RPBE//r²SCAN+rVV10 run on hydroxylated bixbyite In2O3(111) slab with 3.4 OH_br per nm² plus 1.1 adsorbed HF per nm², removal of one surface atom as H2O(g), 1.78 nm² supercell (remark: not checked against measurements; a rebuilt layer, which a real surface needn't reach; an upper bound) finished: E_rem, lowest value among the sites found, any ligands sourced from the surface = 0.83 eV
PBEsol on HSE06 geometries run on wurtzite ZnO, Zn-site Cu paired with a H interstitial defect, charge +1, spin 1/2, about Cs symmetry, nucleus: Cu with 3 O at 1.84 to 1.90 Å and 1 H at 1.99 Å, part of the defect and with the most spin finished: net spin within the atom's Voronoi cell = 0.496 electrons
RPBE at r²SCAN's lattice run on 4H-SiC, Si-site Ge paired with C-site O, 4H polytype, charge 0, C1 symmetry, atom: the defect's O, with 2 Si as neighbours finished: Einstein wavenumber ν̃_E in the stiffest direction with the remaining atoms held fixed = 734 cm-1
r2SCAN run on ZrO2 (polar orthorhombic, No. 29) doped with La and Ta on 6.25% and 6.25% of the cation sites respectively, σ = 0, Zr28La2Ta2O64 SQS (one configuration), homogeneous P reversal through P4_2/nmc (remark: the same calculation in r2SCAN+rVV10 missed its lab check; probably an upper bound; real films switch at far lower fields) finished: ideal coercive field from the steepest point of the switching energy profile, forward = 8.9 MV/cm, intrinsic switching field from the maximum slope of the energy path, backward = 6.6 MV/cm
LAK on r²SCAN geometries run on amorphous In-Ga-Zn-O (In:Ga:Zn = 1:3:2), Zn atom (bonded to 4 O; 3.76 Å from the defect) at an O vacancy holding two H (charge +2; as one H on metal and a hydroxyl; the missing O was bonded to 2 Ga and 1 Zn; nearest metals Ga at 1.7 Å, Zn at 1.9 Å, Ga at 2.5 Å, Ga at 3.1 Å and In at 3.5 Å) (remark: such values missed their lab check; a learned potential made the glass) finished: ⁶⁷Zn quadrupole coupling constant (C_Q) = 24.1 MHz
ωB97M-V//ωB97X-D3(BJ) run on I loss from GeBr2I⁺ to give GeBr2⁺ in the gas phase (remark: not checked against measurements) finished: reaction energy for dissociation at 0 K = 2.45 eV
r²SCAN-D4/SMD//B3LYP-D4 with 12 explicit outer waters run on aqueous-phase displacement of H2O from the [Co(H2O)6]²⁺ ion by F⁻ to form [CoF(H2O)5]⁺ (remark: the same calculation in ωB97M-V/SMD missed its lab check; the method's mean absolute error on like measurements is 1.9 log units) finished: log10 of the stability constant at 25 °C = 3.9
r²SCAN+rVV10//rev-vdW-DF2 run on the reaction CH4* → CH3* + H* on Ru/Si-terminated CsCl-type RuSi(110) (remark: not checked against measurements) finished: ΔE of reaction with adsorbates at infinite separation = 0.54 eV
ωB97M-V//PBE0-D3(BJ) run on gas-phase reaction SiF4 + H2S → SiF3(SH) + HF (remark: not checked against measurements; the barrier from the reactants' complex may be much higher) finished: Δ‡H (one step, 298 K, from separated reactants) = 165.1 kJ/mol, Gibbs free energy of activation at 298 K and 1 bar (one step, relative to separated reactants) = 205 kJ/mol, Gibbs free energy of activation at 500 K and 1 bar (one step, relative to separated reactants) = 233 kJ/mol, Gibbs free energy of activation at 700 K and 1 bar (one step, relative to separated reactants) = 260 kJ/mol
one-shot HSE06 on r²SCAN+rVV10 orbitals and geometries run on polar o-phase (Pca21) HfO2 (001) film with 8 layers of metal ions and vacuum on both sides, bulk P ∥ c, clean slab, +/− faces set by P as cut (remark: not checked against measurements) finished: bulk energy of the parent phase with respect to monoclinic P21/c bulk = 71.9 meV per cation
rev-vdW-DF2//r²SCAN+rVV10 run on bare Ru(0001), reaction Ru(EtCp)(NC4H4) → C11H12NRu* + H* (by C-H scission; Ru(EtCp)(NC4H4) = (ethylcyclopentadienyl)(pyrrolyl)ruthenium), 1.01 nm² cell (remark: not checked against measurements) finished: energy change of reaction from isolated reactants to adsorbed products = -3.65 eV
DLPNO-CCSD(T)/CBS//B3LYP-D4 plus ωB97M-V/SMD solvation run on the aqueous cleavage of the Si-O bond of Si(OH)2F-OSiH3 (a cluster model of SiO2) by OH⁻, 3 further explicit waters, etchant at 1 mol/L, associative path (remark: this method missed its lab check; the change with temperature is unreliable) finished: base-10 logarithm of the per-bond Eyring rate in s⁻¹ at 80 °C and an etchant concentration of 1 mol L⁻¹ = 3.9
HSE06-D3(BJ)//r²SCAN+rVV10 run on a-SiO2 with a surface OH coverage of 4.1 per nm², reaction O-H* + TiBr4 → O-TiBr3* + HBr, surface cell area 1.45 nm² (remark: r2SCAN+rVV10 missed its lab check on barriers; a higher saddle may lie on the way; a lower path may exist; one patch of a glass that a learned potential made; the slab has a lower form) finished: transition-state energy relative to the separated reactants = -0.33 eV
optB88-vdW//rev-vdW-DF2 run on SiCl2 on Si-terminated hexagonal MoSi2(10-11) (remark: the same calculation in rev-vdW-DF2 missed its lab check; some starts fell apart, so it may be short-lived) finished: adsorption energy (negative values indicate binding) = -2.37 eV, formation energy (gas-phase references: HCl, SiH4, H2) = -2.63 eV
ωB97M-V//ωB97X-D3(BJ) run on gas-phase ion-pair formation e⁻ + Ti(NMe2)3 → Ti(NMe2)2⁺ + NMe2⁻ + e⁻ (remark: not checked against measurements) finished: thermodynamic energy threshold E_thr at 0 K = 8.80 eV
HSE06-D3(BJ)//r²SCAN+rVV10 run on Si(111), with one H on each top Si atom, etch step (*Si)GeH2F + HF(g) → *SiH + GeH2F2(g) (HF breaking the last Ge-Si back bond), 1.15 nm² cell (remark: r2SCAN+rVV10 missed its lab check on barriers) finished: intrinsic activation energy (relative to the adsorbed reactant) = 1.99 eV, transition-state energy relative to the separated reactants = 1.60 eV, transition-state energy relative to the adsorbed products = 1.72 eV
PBEsol on rescaled r²SCAN geometries run on Cu (space group Fm-3m), (111) cleavage with Re replacing Cu atoms at the fracture plane, rhenium sheet concentration 4.52/nm², equivalent to 1 in every 4 primitive planar cells, neutral supercell, split at an interlayer distance of 2.06 Å (remark: not checked against measurements; may be of another magnetic state) finished: relaxed cleavage energy (sum over both faces) = 3.67 J/m²
r²SCAN-D4//PBE0-D3(BJ) run on gas-phase reaction Zr(NEt2)(OMe)3 → ZrH(OMe)3 + EtN=CHMe (remark: not checked against measurements; the saddle lies below the separated products) finished: single-step enthalpy barrier at 298 K = 146.3 kJ/mol
a collision-limit estimate on ωB97M(2)//PBE0-D3(BJ) run on gas-phase reaction Co(acac)(CO)2 → Co(CO)2 + acac, acac: acetylacetonato (remark: not checked against measurements; far from the other functionals; a ground state's spin is unsure) finished: log10 of an upper bound on the high-pressure rate constant in s⁻¹ at 200 °C = -15.7, log10 of an upper bound on the high-pressure rate constant in s⁻¹ at 300 °C = -9.7, log10 of an upper bound on the high-pressure rate constant in s⁻¹ at 400 °C = -5.4
HSE06+rVV10 on r²SCAN+rVV10 geometries run on lone sodium atom on a free-standing one-layer 1H-WS2 membrane with a small pore of two neighbouring missing S columns (remark: not checked against measurements) finished: trans-sheet penetration energy barrier measured from the as-landed position = 4.71 eV
scalar-relativistic ωB97M-V run on an isolated pair of neutral Pd and La atoms, lowest electronic state found, spin-unrestricted (remark: unlike r2SCAN's) finished: net unpaired electron count at an internuclear distance of 0.45 Å = 1, net unpaired electron count at an internuclear distance of 0.7 Å = 5
r²SCAN-D4/SMD//B3LYP-D4 run on aqueous cleavage of the As-O bond of As(OH)2-OAs(OH)2 (a cluster model of the native oxide of a III-V compound of As) by water, associative route in pure H₂O, 3 explicit waters in addition to the reactants (remark: this method missed its lab check; no saddle was found, so a constrained structure stands in for it; in ωB97M-V/SMD it lies below a neighboring minimum, so is no barrier from that side) finished: Gibbs free energy change ΔG on going from the separated reactants to the second TS (As–O scission) at 25 °C = 70.6 kJ/mol
r²SCAN+rVV10 run on amorphous Si2N2O with 1.7 NH2, 3.4 OH and 3.4 NH per nm², full inhibitor layer of butanethiol (bound by BuSH + NH2* → C4H9S* + NH3), 1.18 nm² cell, 1.7 molecules per nm² (remark: another form might fill its gaps; one patch of a glass that a learned potential made; the slab has a lower form; this layer may not form) finished: slab highest occupied molecular orbital (HOMO) energy, E − E_vac = -5.93 eV, conduction-band edge of the slab with respect to the vacuum level = -1.45 eV
CCSD(T)//PBE0-D3(BJ) run on gas-phase reaction BiH2(iPr) → BiH + C3H8 (remark: not checked against measurements; spin-orbit coupling is treated only roughly) finished: ΔrH(298 K) = -21.9 kJ/mol